First-principles data

At the r²SCAN level, Hf2Zn3In3 (Pmmm) shows a volume of 18.7 Å³/atom.